Q: What does DFT-HSE06 give for N on O's site in monoclinic HfO2 (P21/c) (in its lowest form at each charge) (remark: not checked against measurements)?
A: The lowest principal value of the force dipole tensor at defect charge q = -1, Fermi level at the top of the valence band (positive when it dilates the crystal) is 0.7 eV, the median eigenvalue of P$_{ij}$ for q = -1 and E$_{F}$ = E$_{v}$ (positive = lattice expansion) is 1.4 eV and the maximum eigenvalue of the elastic dipole tensor P$_{ij}$ for q = -1 and E$_{F}$ = E$_{VBM}$ (positive = expansive) is 5.8 eV.

Task: estimate the DD-r2SCAN result for an interstitial Zr atom in diamond cubic elemental silicon (in its lowest form at each charge) (remark: the spin is unsure).
Answer: lowest eigenvalue of the elastic dipole tensor in charge state 0 (positive for lattice expansion) 8.0 eV, middle principal value of the elastic dipole tensor P$_{ij}$ at q = 0 (positive = expands the crystal) 8.6 eV and largest principal value of the elastic dipole tensor in charge state 0 (positive for lattice expansion) 8.6 eV

Q: What does DFT-PBEsol give for an interstitial Co atom in wurtzite gallium(III) nitride (in the lowest form on its migration path) (remark: the supercell may bias an open shell's anisotropy; not checked against measurements)?
A: The lowest principal value of the force dipole tensor at defect charge q = +2, Fermi level at the top of the valence band (positive when it dilates the crystal) is 8.9 eV, the median eigenvalue of P$_{ij}$ for q = +2 and E$_{F}$ = E$_{v}$ (positive = lattice expansion) is 16.2 eV and the maximum eigenvalue of the elastic dipole tensor P$_{ij}$ for q = +2 and E$_{F}$ = E$_{VBM}$ (positive = expansive) is 17.0 eV.

Q: What does DFT-HSE06 give for an O self-interstitial in m-zirconium oxide (in its lowest form at each charge) (remark: not checked against measurements)?
A: The lowest principal value of the force dipole tensor at defect charge q = +2, Fermi level at the top of the valence band (positive when it dilates the crystal) is 3.3 eV, the median eigenvalue of P$_{ij}$ for q = +2 and E$_{F}$ = E$_{v}$ (positive = lattice expansion) is 7.9 eV and the maximum eigenvalue of the elastic dipole tensor P$_{ij}$ for q = +2 and E$_{F}$ = E$_{VBM}$ (positive = expansive) is 10.0 eV.

Q: What does DD-r2SCAN give for a defect pair of O on the C site and an interstitial O atom in 4H-carborundum (in its lowest form at each charge) (remark: not checked against measurements)?
A: The lowest eigenvalue of the elastic dipole tensor in charge state 0 (positive for lattice expansion) is 6.8 eV, the middle principal value of the elastic dipole tensor P$_{ij}$ at q = 0 (positive = expands the crystal) is 10.3 eV and the largest principal value of the elastic dipole tensor in charge state 0 (positive for lattice expansion) is 26.0 eV.

Task: estimate the DFT-r2SCAN result for a monovacancy in hcp ruthenium metal (remark: the same calculation in PBEsol missed its lab check).
Answer: minimum principal component of the elastic dipole tensor (positive = expansive) -9.2 eV, intermediate principal elastic dipole component (sign convention: positive = expansive) -8.7 eV and highest principal component of the elastic dipole tensor, P$_{max}$ (positive for expansion of the host) -8.7 eV

Task: estimate the DD-r2SCAN result for a defect pair of Ga on the Sn site and an interstitial H atom in rutile stannic oxide (in its lowest form at each charge) (remark: the supercell may bias an open shell's anisotropy; not checked against measurements).
Answer: lowest principal value of the force dipole tensor at defect charge q = +1, Fermi level at the top of the valence band (positive when it dilates the crystal) -4.0 eV, median eigenvalue of P$_{ij}$ for q = +1 and E$_{F}$ = E$_{v}$ (positive = lattice expansion) -2.1 eV and maximum eigenvalue of the elastic dipole tensor P$_{ij}$ for q = +1 and E$_{F}$ = E$_{VBM}$ (positive = expansive) 0.5 eV

Q: What does DFT-r2SCAN give for an interstitial Ga atom in sinoite (disilicon dinitride oxide) (in the lowest form on its migration path) (remark: not checked against measurements)?
A: The lowest principal value of the force dipole tensor at defect charge q = +1, Fermi level at the top of the valence band (positive when it dilates the crystal) is 4.3 eV, the median eigenvalue of P$_{ij}$ for q = +1 and E$_{F}$ = E$_{v}$ (positive = lattice expansion) is 4.5 eV and the maximum eigenvalue of the elastic dipole tensor P$_{ij}$ for q = +1 and E$_{F}$ = E$_{VBM}$ (positive = expansive) is 9.8 eV.

Q: What does DD-r2SCAN give for N on O's site in Cu2O (Pn-3m) (in its lowest form at each charge) (remark: the supercell may bias an open shell's anisotropy; not checked against measurements)?
A: The lowest eigenvalue of the elastic dipole tensor in charge state 0 (positive for lattice expansion) is -2.2 eV, the middle principal value of the elastic dipole tensor P$_{ij}$ at q = 0 (positive = expands the crystal) is -0.7 eV and the largest principal value of the elastic dipole tensor in charge state 0 (positive for lattice expansion) is -0.5 eV.

Task: estimate the DFT-r2SCAN result for P on the In site in zincblende indium(III) phosphide (F$\bar{4}$3m) (in its lowest form at each charge).
Answer: lowest eigenvalue of the elastic dipole tensor in charge state 0 (positive for lattice expansion) -8.0 eV, middle principal value of the elastic dipole tensor P$_{ij}$ at q = 0 (positive = expands the crystal) -8.0 eV and largest principal value of the elastic dipole tensor in charge state 0 (positive for lattice expansion) 1.3 eV

Task: estimate the DD-r2SCAN result for Hf on the Y site in bixbyite yttrium(III) oxide (in its lowest form at each charge) (remark: not checked against measurements).
Answer: lowest principal value of the force dipole tensor at defect charge q = +1, Fermi level at the top of the valence band (positive when it dilates the crystal) -9.0 eV, median eigenvalue of P$_{ij}$ for q = +1 and E$_{F}$ = E$_{v}$ (positive = lattice expansion) -8.1 eV and maximum eigenvalue of the elastic dipole tensor P$_{ij}$ for q = +1 and E$_{F}$ = E$_{VBM}$ (positive = expansive) -6.4 eV

Q: What does DFT-r2SCAN give for a defect pair of Al on the La site and a missing La atom in hexagonal lanthanum(III) oxide (in its lowest form at each charge) (remark: not checked against measurements)?
A: The lowest principal value of the force dipole tensor at defect charge q = -3, Fermi level at the top of the valence band (positive when it dilates the crystal) is -7.9 eV, the median eigenvalue of P$_{ij}$ for q = -3 and E$_{F}$ = E$_{v}$ (positive = lattice expansion) is -2.4 eV and the maximum eigenvalue of the elastic dipole tensor P$_{ij}$ for q = -3 and E$_{F}$ = E$_{VBM}$ (positive = expansive) is -0.2 eV.

Task: estimate the DFT-PBEsol result for C on O's site next to a vacancy of O in alpha-Al2O3 (R-3c) (in the lowest form on its migration path) (remark: a rival form or path lies close; not checked against measurements).
Answer: lowest principal value of the force dipole tensor at defect charge q = -2, Fermi level at the top of the valence band (positive when it dilates the crystal) 5.0 eV, median eigenvalue of P$_{ij}$ for q = -2 and E$_{F}$ = E$_{v}$ (positive = lattice expansion) 19.8 eV and maximum eigenvalue of the elastic dipole tensor P$_{ij}$ for q = -2 and E$_{F}$ = E$_{VBM}$ (positive = expansive) 22.4 eV

Q: What does DFT-HSE06 give for Cu on Ga's site in CuAu-I ordered InGaAs2 (P-4m2) (an ordered alloy, in its lowest form at each charge) (remark: not checked against measurements)?
A: The lowest principal value of the force dipole tensor at defect charge q = -1, Fermi level at the top of the valence band (positive when it dilates the crystal) is -3.5 eV, the median eigenvalue of P$_{ij}$ for q = -1 and E$_{F}$ = E$_{v}$ (positive = lattice expansion) is -1.5 eV and the maximum eigenvalue of the elastic dipole tensor P$_{ij}$ for q = -1 and E$_{F}$ = E$_{VBM}$ (positive = expansive) is -1.5 eV.

Task: estimate the RPBE result for a defect pair of Ge on the Si site and a missing Si atom in CaF2-type nickel disilicide (in the lowest form on its migration path) (remark: not checked against measurements).
Answer: minimum principal component of the elastic dipole tensor (positive = expansive) -6.5 eV, intermediate principal elastic dipole component (sign convention: positive = expansive) -6.2 eV and highest principal component of the elastic dipole tensor, P$_{max}$ (positive for expansion of the host) -4.4 eV

Task: estimate the DFT-HSE06 result for Mo on the Ge site in argutite (germanium oxide) (in its lowest form at each charge) (remark: not checked against measurements).
Answer: lowest principal value of the force dipole tensor at defect charge q = +2, Fermi level at the top of the valence band (positive when it dilates the crystal) 4.1 eV, median eigenvalue of P$_{ij}$ for q = +2 and E$_{F}$ = E$_{v}$ (positive = lattice expansion) 11.0 eV and maximum eigenvalue of the elastic dipole tensor P$_{ij}$ for q = +2 and E$_{F}$ = E$_{VBM}$ (positive = expansive) 16.5 eV